{"compound": "a-InGaZnO₄ model prepared by cooling at 270 K/ps", "system": "Ga atom (bonded to 4 O at 1.83 to 1.89 Å), defect-free, quenched sample 1", "method": "HSE06 on r²SCAN geometries", "remark": "such values missed their lab check; a learned potential made the glass; the sign means little, as η is near 1", "C_Q (e²qQ/h) of ⁷¹Ga [MHz]": 13.4}